Hf2GeN (space group P6_3/mmc) | HSE03+SOC | volume 15.2 Å³/atom
wurtzite SiC, under uniaxial strain of +0.8% in the [1-100] direction | B1WC | calculated band gap 3.18 eV [experiment: unstrained SiC (2H, P63mc): band gap 3.2 eV]
ordered RhBiSe0.75S0.25 (space group R3), +1.6% strain along [11-20], no Poisson relaxation | PBEsol | calculated smallest direct gap 0.632 eV
SrPtGe3 (space group I4mm) | HSE06 | density of states within about 0.2 eV of the Fermi level 0.286 states/eV per atom
MgWO4 (space group I4_1/a) | PET-OMat-S (machine-learned potential) | lowest optical phonon at the zone centre (negative if imaginary) -64.18 cm⁻¹
Ag2HgGeS4 (space group I-42m) | HSE06 | lowest optical phonon at the zone centre (negative if imaginary) 30.04 cm⁻¹
SrCaMgAsBi (space group Cmc2_1) | r2SCAN | shear modulus (Hill average) 24.65 GPa | Young's modulus (Hill average) 61.02 GPa | Poisson's ratio (Hill average) 0.238 | longitudinal speed of sound in a polycrystal 3.881 km/s | transverse speed of sound in a polycrystal 2.277 km/s
VRuNi (space group P-6m2) | PET-OMat-S (machine-learned potential) (remark: without LO-TO splitting) | highest zone-center phonon 283 cm-1
Sb2S2Se (space group R-3m) | rev-vdW-DF2 | hole mass (harmonic mean over directions) 0.352 m_e | shear modulus (Hill average) 23.48 GPa | Young's modulus (Hill average) 58.08 GPa | elastic constant C11 91.16 GPa | elastic constant C12 28.33 GPa
Ti3GeN2 (space group P6_3/mmc) | MS-PBEl | density of states within about 0.4 eV of the Fermi level 0.432 states/eV per atom
Ca2MgSe3 (space group Immm) | r2SCAN | volume 24.3 Å³/atom
BaAu2Al3 (space group P6/mmm) | BLYP | volume 23.1 Å³/atom